Simulation summary

Crystal & System & Functional & Remark & Harmonic wavenumber [cm-1] \\
\hline
(101)-oriented alpha-cristobalite SiO₂ with 4.9 Q3 Si-OH surface sites per nm² & band of the O-H stretch of hydrogen-bonded OH bonded to Si (mixed with the O-H stretch of hydrogen-bonded OH bonded to Hf and Si; one mode per cell) at the reacting site after the step O-HfI3* + H2O → O-HfI2(OH)* + HI (earlier: HfI4 binds at O-H and loses I as HI), cell area 1.6 nm² & rev-vdW-DF2 & such values missed their lab check in r2SCAN+rVV10; the product may have lower forms & 3304 \\